Within r²SCAN on r²SCAN+rVV10 geometries, a C atom (in C2H6Ga; bonded to 3 H and Ga; one of 2 alike) of the adsorbed product of the step O-H* + GaMe3 → O-GaMe2* + CH4 on hydroxylated α-Al2O3(0001), with 15.3 bridging OH per nm² (coverage 0.73 per nm²) (remark: the product may have lower forms) is found to have a peak-to-peak variation of the initial-state carbon 1s shift among like atoms of 0.25 eV.